PET-OMat-S (machine-learned potential) predicts that Nb2Zn (space group I4/mmm) (remark: without LO-TO splitting) has a highest Γ-point phonon frequency of 197 cm-1.
HSE06 predicts that rhombohedral LuTl₂InCl₆ (space group R3) (remark: without LO-TO splitting) has a highest Γ-point phonon frequency of 261 cm-1.